Computed values

HSE06@PBE predicts that the (110) surface of hafnium tin sulfide HfSnS4 (space group Imma, No. 74) (7.8 Å film) has an electron affinity of 5.12 eV.
optB88-vdW predicts that the (11-20) surface of BaAg2Ga intermetallic (space group R-3m, No. 166) (9.1 Å film) (remark: doubtful: it includes the strain energy of another functional's geometry) has a surface energy of 0.81 J/m2.
DFT (PBE) predicts that Br replacing O (site 3 of 5) in Zn2VAsO7 (space group Cm, No. 8) (1 in 21) has a net spin moment of the cell of 1 μB and a largest spin moment on one atom of 1.021 μB.
DFT (r2SCAN) gives neutral Ru on the Ni site in Ru3Ni intermetallic (space group P-6m2, No. 187) (under +1% of biaxial strain in the (0001) plane, 36-atom cell, Ru-rich) (remark: doubtful: it includes the strain energy of another functional's geometry) a formation energy of 0.06 eV.
HSE06@PBE predicts that the (11-20) surface of HgZnS2 (space group R3m) (4.0 Å film) has a calculated band gap of 2.82 eV.
PET-OMat-S (machine-learned potential) predicts that Si replacing As in InAlAsBi (space group R3m, No. 160) (1 in 7) has a substitution energy of 1.19 eV.
DFT (PBE) predicts that the (11-20) surface of lithium bismuth oxide LiBiO3 (space group R-3c, No. 167) (5.5 Å film) has a mean distance to the nearest neighbour of 2.001 Å, a distance between the film's outermost nuclei of 4.735 Å and a shortest distance between two atoms of 1.935 Å.
HSE06@PBE predicts that GeSi2N4 (space group Pm, No. 6) has a calculated band gap of 4.97 eV.